Calculated properties

hexagonal La2O3 [P-3m1], Sc on La's site, charge -1, spin 1/2, about Cs symmetry | PBEsol on HSE06 geometries (remark: the cell is far too small for this state) | net spin on all the La atoms 0.55 electrons | net spin on all the O atoms 0.43 electrons | net spin on all the Sc atoms 0.01 electrons